Computed values

We ran HSE06 on r²SCAN geometries on a Ga atom (bonded to 4 O at 1.82 to 1.88 Å) in glassy Ga$_{2}$O$_{3}$ (quenched structure 3, no defects) (remark: such values missed their lab check; a learned potential made the glass) and found that its gallium-71 quadrupolar coupling C_Q is 24.3 MHz.
We ran HSE06 on r²SCAN geometries on a Ga atom (bonded to 5 O; 3.79 Å from the defect) at an O vacancy (charge +2; the missing O was bonded to 2 In and 2 Zn; nearest metals In at 2.0 Å, Zn at 2.2 Å, Zn at 2.3 Å, Ga at 3.4 Å and Ga at 3.8 Å) in low-density amorphous InGaZnO$_{4}$ (5.24 g/cm³) (remark: such values missed their lab check; a learned potential made the glass; includes a lasting rearrangement of the glass) and found that its gallium-71 quadrupolar coupling C_Q is -15.9 MHz.
When a Ga atom (bonded to 5 O at 1.86 to 2.00 Å) in amorphous In-Ga-Zn-O (In:Ga:Zn = 1:2:1) (quenched structure 3, no defects) is calculated with HSE06 on r²SCAN geometries (remark: such values missed their lab check; a learned potential made the glass), the gallium-71 quadrupolar coupling C_Q is 14.5 MHz.
We ran LAK on r²SCAN geometries on a Ga atom (bonded to 5 O; 3.69 Å from the defect) at interstitial H (charge -1; as a hydroxyl; nearest metals Zn at 2.4 Å, Zn at 2.5 Å, Zn at 2.6 Å, In at 2.8 Å and Zn at 3.1 Å) in amorphous In-Ga-Zn oxide (In:Ga:Zn = 1:1:2) (remark: such values missed their lab check; a learned potential made the glass; it may ionize in a larger cell; metals trap two of the electrons, and in HSE06 such forms are almost never as stable as charge +1) and found that its gallium-71 quadrupolar coupling C_Q is -11.3 MHz.
When a Ga atom (bonded to 4 O; 3.87 Å from the defect) at an O vacancy (charge +2; the missing O was bonded to 1 Ga and 2 Zn; nearest metals Zn at 2.5 Å, Zn at 2.5 Å, Ga at 2.9 Å, Ga at 3.1 Å and Ga at 3.4 Å) in Ga-Zn-O in the amorphous phase (Ga:Zn at. ratio 1:2) is calculated with HSE06 on r²SCAN geometries (remark: such values missed their lab check; a learned potential made the glass; includes a lasting rearrangement of the glass), the gallium-71 quadrupolar coupling C_Q is -23.0 MHz.
We ran DFT-r2SCAN on a Ga atom (bonded to 4 O and 1 H; to 5 O without the defect; 1.89 Å from the defect) at an O vacancy holding one H (charge -1; as H on metal; the missing O was bonded to 1 In and 2 Ga; nearest metals Ga at 1.8 Å, Ga at 2.0 Å, Ga at 2.8 Å, In at 3.0 Å and Zn at 3.3 Å) in amorphous In-Ga-Zn-O (In:Ga:Zn = 1:3:2) (remark: such values missed their lab check; a learned potential made the glass; metals trap two of the electrons, and in HSE06 such forms are almost never as stable as charge +1; includes a lasting rearrangement of the glass) and found that its gallium-71 quadrupolar coupling C_Q is 41.9 MHz and its quadrupole asymmetry parameter η is 0.39.
We ran HSE06 on r²SCAN geometries on a Ga atom (bonded to 5 O at 1.84 to 2.14 Å) in In-Ga-O in the amorphous phase (In:Ga at. ratio 1:1) (quenched structure 4, no defects) (remark: such values missed their lab check; a learned potential made the glass) and found that its gallium-71 quadrupolar coupling C_Q is -13.5 MHz.
When a Ga atom (bonded to 4 O; 2.33 Å from the defect) at an O vacancy holding two H (charge +2; as one H on metal and a hydroxyl; the missing O was bonded to 1 In, 1 Ga and 2 Zn; nearest metals In at 1.8 Å, Zn at 2.0 Å, Zn at 2.2 Å, Ga at 2.4 Å and Zn at 3.6 Å) in amorphous In-Ga-Zn-O (In:Ga:Zn = 2:1:1) is calculated with DFT-r2SCAN (remark: such values missed their lab check; a learned potential made the glass), the gallium-71 quadrupolar coupling C_Q is 20.5 MHz and the quadrupole asymmetry parameter η is 0.46.